{"formula": "a-SiO2 with 4.1 surface OH sites per nm²", "case": "band of the symmetric C-H stretch of CH2 bonded to C and N (2 modes per cell) at the reacting site after the step O-H* + SiMe3(NEt2) → O-SiMe2(NEt2)* + CH4, 1.5 nm² supercell", "xc": "r2SCAN+rVV10", "remark": "one small patch, and a learned potential made the glass; the product may have lower forms", "avg. bond length (stretching bonds) [Å]": 1.097, "Cartesian force constant of the bonded pair projected onto the bond axis [eV/Å²]": 28.6}